Compound, Symmetry, System, Method, Remark, Result
Ti3AuC, "Cmcm, no. 63", "V_Au^0, calculated in a cell of 30 atoms", HSEsol, -, electronic DOS in a window of about ±0.4 eV centered on the Fermi energy 0.498 states/eV per atom
La3Al2O7, "I4/mmm, no. 139", "In_Al, 1 out of 8", r2SCAN+rVV10, -, electronic DOS in a window of about ±0.4 eV centered on the Fermi energy 0.144 states/eV per atom
Ti2InN MAX phase, -, -, DFT-PBEsol, -, electronic DOS in a window of about ±0.4 eV centered on the Fermi energy 0.527 states/eV per atom
V5Cr, "P63/mmc, no. 194", "Vac_V^0 (12-fold site), calculated in a cell of 36 atoms", DFT-HSE06, -, electronic DOS in a window of about ±0.4 eV centered on the Fermi energy 0.480 states/eV per atom
Sr3Rh8B6, "Fmmm, no. 69", "V_Rh^0 (site 2 of 3), calculated in a cell of 34 atoms", r2SCAN+SOC, -, electronic DOS in a window of about ±0.4 eV centered on the Fermi energy 0.255 states/eV per atom
Mg2NiAg, "Fm-3m, no. 225", "V_Ni^0, calculated in a cell of 32 atoms", DFT-HSE06, -, electronic DOS in a window of about ±0.4 eV centered on the Fermi energy 0.317 states/eV per atom
ZrNbV4Ir2, "Pm, no. 6", -, MS1, -, electronic DOS in a window of about ±0.4 eV centered on the Fermi energy 0.748 states/eV per atom
Mg8Au3Bi2, "Cmmm, no. 65", -, DFT-PBEsol, -, electronic DOS in a window of about ±0.4 eV centered on the Fermi energy 0.271 states/eV per atom
La2AgSi, "P21/m, no. 11", -, DFT-HSE06, -, electronic DOS in a window of about ±0.4 eV centered on the Fermi energy 0.755 states/eV per atom
MoAu5, "Amm2, no. 38", -, WC, -, electronic DOS in a window of about ±0.4 eV centered on the Fermi energy 0.624 states/eV per atom; spin polarization near the Fermi level 11.97 %; maximum local spin moment 0.789 Bohr magnetons
Sc3CoIn2, "P4/mmm, no. 123", "V_Co^0, calculated in a cell of 24 atoms", DFT-HSE06, -, electronic DOS in a window of about ±0.4 eV centered on the Fermi energy 0.335 states/eV per atom; spin polarization near the Fermi level 4.83 %; maximum local spin moment 1.798 Bohr magnetons
Hf3Ta2Ga3, "P63/mcm, no. 193", "Ge_Ga, 1 out of 12", r2SCAN+SOC, -, electronic DOS in a window of about ±0.4 eV centered on the Fermi energy 0.458 states/eV per atom
Rh3Ge2, "P-3m1, no. 164", "Sn_Ge, 1 out of 12", HISS, doubtful, electronic DOS in a window of about ±0.4 eV centered on the Fermi energy 0.222 states/eV per atom
A15 Ti3Ir, "Pm-3n, no. 223", "Mg_Ir, with 25% magnesium", HSE12s, -, electronic DOS in a window of about ±0.4 eV centered on the Fermi energy 1.010 states/eV per atom
Ca3Pt6PdB2, "C2/m, no. 12", "V_Pt^0 (12-fold site), calculated in a cell of 36 atoms", DFT-r2SCAN, -, electronic DOS in a window of about ±0.4 eV centered on the Fermi energy 0.257 states/eV per atom
Fe11BrO16, "Pmm2, no. 25", -, DFT-PBEsol, doubtful: the cell isn't fully relaxed, electronic DOS in a window of about ±0.4 eV centered on the Fermi energy 0.793 states/eV per atom; spin polarization near the Fermi level -72.81 %; maximum local spin moment 3.631 Bohr magnetons
RuSn2, "I4/mcm, no. 140", "Rh_Ru, 1 out of 8", DFT-r2SCAN, -, electronic DOS in a window of about ±0.4 eV centered on the Fermi energy 0.566 states/eV per atom
monoclinic BaBiO3, C2/m, -, DFT (LDA), -, electronic DOS in a window of about ±0.4 eV centered on the Fermi energy 0.111 states/eV per atom
tungsten, "Pm-3n, no. 223", "Li_W (12-fold site), 1 out of 32", v2-sregTM, -, electronic DOS in a window of about ±0.4 eV centered on the Fermi energy 0.456 states/eV per atom
HfW2MoSi8, Fmmm, "As substituting for Si (next to 1 Mo, 5 Si and 4 W), 1 in 16", rMS-RPBEl, -, electronic DOS in a window of about ±0.4 eV centered on the Fermi energy 0.272 states/eV per atom
copper aluminium diselenide, "R3m, no. 160", "Cd_Al, 1 out of 7", DFT-HSE06, -, electronic DOS in a window of about ±0.4 eV centered on the Fermi energy 0.139 states/eV per atom
Sn3Ge2Si7, "Cm, no. 8", "V_Si^0 (site 3 of 7), calculated in a cell of 36 atoms", DFT-PBEsol, -, electronic DOS in a window of about ±0.4 eV centered on the Fermi energy 0.132 states/eV per atom
Zr4AlC2Sb, "P-6m2, no. 187", -, HISS, -, electronic DOS in a window of about ±0.4 eV centered on the Fermi energy 0.318 states/eV per atom
Nb7Au, P4/mmm, "neutral Au-on-Nb antisite (site 2 of 3), 32-atom cell", DFT-r2SCAN, -, electronic DOS in a window of about ±0.4 eV centered on the Fermi energy 0.902 states/eV per atom
WVO4, "Pmn21, no. 31", -, MVS, -, electronic DOS in a window of about ±0.4 eV centered on the Fermi energy 0.333 states/eV per atom; spin polarization near the Fermi level 62.23 %; maximum local spin moment 1.658 Bohr magnetons
BaFeAl3, "Pm-3m, no. 221", -, DFT-PBEsol, -, electronic DOS in a window of about ±0.4 eV centered on the Fermi energy 0.384 states/eV per atom
Mg6Zr3Sc5, "Amm2, no. 38", -, DFT-r2SCAN, -, electronic DOS in a window of about ±0.4 eV centered on the Fermi energy 0.820 states/eV per atom
HfTaS2Se2, "P3m1, no. 156", "Cl_S (next to 3 Hf), 1 out of 8", rev-vdW-DF2, -, electronic DOS in a window of about ±0.4 eV centered on the Fermi energy 0.418 states/eV per atom
IrGe4, "P3121, no. 152", "Ag_Ir, 1 out of 6", AM05, -, electronic DOS in a window of about ±0.4 eV centered on the Fermi energy 0.249 states/eV per atom
Mg4IrCu, "I422, no. 97", -, DFT-PBEsol, -, electronic DOS in a window of about ±0.4 eV centered on the Fermi energy 0.288 states/eV per atom
indium(III) antimonide, "Cmcm, no. 63", "Co_In (site 1 of 2), with 8.33% cobalt", OFR2, -, electronic DOS in a window of about ±0.4 eV centered on the Fermi energy 0.466 states/eV per atom
ZrCuGaGe, "P4/nmm, no. 129", "Cu_Zr^0, calculated in a cell of 32 atoms", DFT-HSE06, -, electronic DOS in a window of about ±0.4 eV centered on the Fermi energy 0.385 states/eV per atom